the reaction SiH3N(CH3)2* → N(CH3)2* + SiH3* on Si-terminated tetragonal MoSi2(112) precovered with 19.4 Mo per nm², 1.24 nm² cell by optB88-vdW//rev-vdW-DF2 (remark: the same calculation in rev-vdW-DF2 missed its lab check on clean surfaces' barriers; the barrier may be too high, as the path starts above the reactants' lowest state; the surface itself rearranges; the layer rearranges into a higher form than its reference, and a lower one may exist) => ETS − E(gas-phase reactant) -2.19 eV
gaseous GeF2Br, name: bromodifluorogermyl radical by binary-encounter-Bethe (BEB) theory on G0W0 levels//ωB97X-D3(BJ) (remark: not checked against measurements) => peak position of the electron-impact ionization cross section 81 eV
cubic In2O3, F-vacancy pair (FO–VIn), on In bonded to 6 O at 2.19 Å on average, magnetization 1 μB per cell at charge -1 and 0 μB per cell at charge -2 by DD-r2SCAN + one-dimensional multiphonon theory with HSE06 coupling (remark: one charge is never the lowest (negative U); the host also self-traps holes; from an extrapolated curve; other routes probably dominate; such values missed their lab check badly, and real capture can be far faster) => hole capture cross section by direct multiphonon emission at room temperature for the defect in charge state -2 6.5e-17 cm²
alpha-Al2O3 [R-3c], Hf on Al's site next to N on O's site, charge -1, spin 1/2, about C1 symmetry, nucleus: O with 3 Al at 1.81 to 2.05 Å and 1 Hf at 2.21 Å, 2.21 Å from the atom with the most spin by PBEsol on HSE06 geometries => ¹⁷O A_iso -24.8 MHz, anisotropic part b of the ¹⁷O hyperfine interaction (A∥ = a_iso + 2b) -3.18 MHz, local spin population from Voronoi analysis 0.040 electrons
elementary step CH3CH* + * → CH2CH* + H* on NiAl(100) with Al termination by rev-vdW-DF2 (remark: this method missed its lab check) => intrinsic activation energy of the surface step, from the adsorbed reactant 0.98 eV
Ge-Ge bond oxidation of Ge(SiH3)2(OH)-GeH3 (SiGe cluster model) by peracetic acid in aqueous solution, one-step oxidation, [etchant] = 1 M, 3 extra explicit H2O by ωB97M-V/C-PCM//B3LYP-D4 (remark: this method missed its lab check) => Gibbs energy of the transition state relative to the separated reactants (2 Ge-O bonds form, Ge-Ge breaks, O-O breaks and H transfer, 25 °C) 127.4 kJ/mol
SiH3Cl adsorbed on Co/Si-terminated CoSi(100) precovered with 1.3 iPr-amd per nm², 1.56 nm² cell, iPr-amd: N,N'-diisopropylacetamidinate by RPBE//rev-vdW-DF2 (remark: the same calculation in rev-vdW-DF2 missed its lab check on clean surfaces; it may split as it lands) => energy of adsorption (negative = exothermic) -0.42 eV
In at the Σ11 (332)[1-10] symmetric tilt grain boundary in fcc Cu, one solute atom per 1.20 nm² by DFT-PBEsol (remark: only its sign in r2SCAN was checked against measurements) => ΔW_sep per solute atom (Rice-Wang), solute at the most stable site of either fracture surface, negative for embrittlement -0.61 eV